Simulation summary

ωB97X-D3(BJ) run on reaction Ta(CH₃O)₅(g) + SiH₄(g) → Ta(CH₃O)₄(SiH₃)(g) + CH₃OH(g) finished: r_Ta–Si (new bond in product 1) = 2.63 angstrom, Ta–Si Mayer bond order in the first product (new bond) = 0.97, partial atomic charge (Hirshfeld) on Ta in product 1 = 0.72 e, r(H–O) for the bond formed in the second product = 0.96 angstrom, Mayer's bond order for the new hydrogen-oxygen bond in the second-listed product = 0.98